Crystal, System, Theory, Remark, Result
clean Ge(001)-2×1, "reaction H2S(g) → SH* + H* (dissociative adsorption) at the two atoms of one dimer (bare Ge and bare Ge), 2.56 nm² cell", HSE06-D3(BJ)//r2SCAN+rVV10, r2SCAN+rVV10 missed its lab check on barriers, activation energy from the adsorbed state 0.42 eV; E_TS − E(separated reactants) -0.41 eV; ΔE‡_rev 1.32 eV
α-cristobalite SiO2(101) with 4.9 Q3 silanols (single Si-OH) per nm², "reaction O-Co(MeCp)* + H2O → O-Co(OH)* + MeCpH (co-reactant's ligand exchange; following O-H* + Co(MeCp)2 → O-Co(MeCp)* + MeCpH; the grafted Co is bonded to one O and one OH of the surface), periodic surface cell, 1.63 nm²", ωB97M-V//r2SCAN+rVV10, r2SCAN+rVV10 missed its lab check on barriers; a higher saddle may lie on the way; a spin crossing wasn't calculated; the reference surface relaxed to a lower form, activation energy from the adsorbed state 1.08 eV; E_TS − E(separated reactants) 0.58 eV; reverse reaction barrier relative to the adsorbed product state 0.98 eV; overall energy barrier including desorption (largest rise from any state to a later one) 1.21 eV
SnF4 (001), "ligand transfer F* + Hhfac → hfac* + HF, which hands hfac to a top Sn atom (originally bonded to 6 F), 1.65 nm^2 surface supercell", rev-vdW-DF2//r2SCAN+rVV10, r2SCAN+rVV10 missed its lab check on barriers; a higher saddle may lie on the way, "activation energy from the adsorbed state 0.73 eV; E_TS − E_separated reactants 0.09 eV; activation energy of the reverse reaction, measured from the adsorbed products -0.01 eV"
"hydroxylated m-HfO2(-111) slab carrying 2.3 terminal OH, 2.3 bridging OH and 2.3 H2O per square nanometre", "reaction O-H* + SiCl4 → O-SiCl3* + HCl (first ligand exchange), slab area 1.31 nm² per cell", RPBE//r2SCAN+rVV10, r2SCAN+rVV10 missed its lab check on barriers; a higher saddle may lie on the way; other bonds change too; the saddle covers only part of the step, largest minimum-to-saddle energy rise 0.52 eV; barrier height measured from the separated reactants 0.85 eV; overall energy barrier including desorption (largest rise from any state to a subsequent one) 0.88 eV